DFT results

According to PET-OMAD-S (machine-learned potential), ordered ZnS0.5Te0.5 (space group R3m) ((0001)-plane biaxial strain: -0.8%) has a lowest optical-branch frequency at the BZ center (negative for an imaginary mode) of 50.19 cm-1. At the PBE+D3(BJ) level, AlBr4Li (space group P-4m2) shows a lowest optical-branch frequency at the BZ center (negative for an imaginary mode) of 10.13 cm-1. According to LDA, a 2D form of ordered GeS0.5Se0.5 (+4% uniaxial strain along the shortest lattice vector, other dimensions fixed) has a lowest optical-branch frequency at the BZ center (negative for an imaginary mode) of 62.16 cm-1. At the PET-OMAD-S (machine-learned potential) level, Ba2ISb (space group P4/mmm) ((001)-plane biaxial strain: +2.4%) shows a lowest optical-branch frequency at the BZ center (negative for an imaginary mode) of 29.66 cm-1. According to MACE-MPA-0 (machine-learned potential), Ta2Mo2Co11Ni (space group Amm2) has a lowest optical-branch frequency at the BZ center (negative for an imaginary mode) of 86.62 cm-1. At the PBE level, LiO6YZr2 (space group Amm2) shows a lowest optical-branch frequency at the BZ center (negative for an imaginary mode) of -183.5 cm-1. According to LDA, HfSnO4 (space group Cmmm) (-1.5% uniaxial strain along [010], other dimensions held) has a lowest optical-branch frequency at the BZ center (negative for an imaginary mode) of 73.04 cm-1. According to PET-MAD-S 1.6 (machine-learned potential), Ag2HgSi (space group F-43m) has a lowest optical-branch frequency at the BZ center (negative for an imaginary mode) of -95.09 cm-1. According to LDA, NiAs-type NbS has a lowest optical-branch frequency at the BZ center (negative for an imaginary mode) of 158.9 cm-1. At the PET-MAD-S 1.6 (machine-learned potential) level, Cd2SbI (space group P4/mmm) shows a lowest optical-branch frequency at the BZ center (negative for an imaginary mode) of 14.70 cm-1. According to LDA, AsSb3 (space group R-3m) ((0001)-plane biaxial strain: +1.5%) has a lowest optical-branch frequency at the BZ center (negative for an imaginary mode) of 48.08 cm-1. At the LDA level, ordered Ga0.5Al0.5N (space group Pmc21) shows a lowest optical-branch frequency at the BZ center (negative for an imaginary mode) of 142.6 cm-1. At the r2SCAN level, TaWSi4 (space group Cmmm) (-2.25% uniaxial strain along [001], other dimensions held) shows a lowest optical-branch frequency at the BZ center (negative for an imaginary mode) of 151.8 cm-1. According to PBE, BrIKRb (space group P4/mmm) (+3.6% biaxial strain in (001), no Poisson relaxation) has a lowest optical-branch frequency at the BZ center (negative for an imaginary mode) of 28.55 cm-1, a relative permittivity εr (electronic contribution, averaged over directions) of 2.523, a polarization-averaged long-wavelength refractive index of 1.588 and an extraordinary minus ordinary refractive index of 0.006. According to PBE+D3(BJ), Br2GeIRb (space group P4/mmm) has a lowest optical-branch frequency at the BZ center (negative for an imaginary mode) of -60.60 cm-1. At the PET-OMat-S (machine-learned potential) level, Pb3S2Se (space group I4/mmm) ((001)-plane biaxial strain: -0.5%) shows a lowest optical-branch frequency at the BZ center (negative for an imaginary mode) of 15.34 cm-1. According to PET-OMAD-S (machine-learned potential), GeN2Zn (space group P3m1) (under uniaxial strain of +2.4% in the [11-20] direction, other dimensions fixed) has a lowest optical-branch frequency at the BZ center (negative for an imaginary mode) of 118.7 cm-1. According to PBEsol, rock salt NTi (space group Fm-3m) (ε_[111] = -0.75%, uniaxial) has a lowest optical-branch frequency at the BZ center (negative for an imaginary mode) of 538.9 cm-1. According to PET-MAD-S 1.6+D3(BJ) (machine-learned potential), Ag2Al2Se3Te (space group C2) has a lowest optical-branch frequency at the BZ center (negative for an imaginary mode) of 26.35 cm-1. According to PBE, a 2D form of Cl3Cr (isotropic in-plane strain of +3%) has a lowest optical-branch frequency at the BZ center (negative for an imaginary mode) of 100.5 cm-1. According to r2SCAN, hcp Ni (space group P63/mmc) has a lowest optical-branch frequency at the BZ center (negative for an imaginary mode) of 110.7 cm-1. At the MACE-MPA-0 (machine-learned potential) level, Cu3ZnO4 (space group Imm2) shows a lowest optical-branch frequency at the BZ center (negative for an imaginary mode) of 77.52 cm-1. At the PET-OMAD-S (machine-learned potential) level, GaIn3P3Sb (space group R3m) shows a lowest optical-branch frequency at the BZ center (negative for an imaginary mode) of 52.84 cm-1. At the PET-MAD-S 1.6 (machine-learned potential) level, MoNbSi8W2 (space group P2/m) shows a lowest optical-branch frequency at the BZ center (negative for an imaginary mode) of 136.6 cm-1.